Calculated properties

According to hybrid DFT (HSE06), δ1-LiZnPO₄ has an ion-clamped dielectric constant of 2.51, a refractive index (RI) of 1.58, an optical birefringence of 0.010, a normal-incidence reflectivity from ε_∞ of 0.051 and an α_e of 6.59 Å³ per formula unit.
According to DFT (r2SCAN), TlBS₂ (No. 166) (T/K = 600) has an a-axis lattice thermal conductivity of 0.79 W/(m·K), a lattice contribution to the b-axis thermal conductivity of 0.79 W/(m·K) and a lattice thermal conductivity along [001] of 0.21 W/(m·K).
At the r²SCAN+U level, Co₃(BO₃)₂ (No. 18) (remark: without LO-TO splitting) shows a highest phonon wavenumber at q = 0 (without LO–TO splitting) of 1286 cm-1.
At the DFT (r2SCAN) level, NdBi2O4I (P4/mmm) (at 300 K) shows a cubic-to-harmonic force ratio in percent at classical thermal displacements of 16, a percentage contribution of four-phonon processes to the scattering of heat-carrying phonons of 16 and a wave-like tunneling share of κ_L in percent of 4.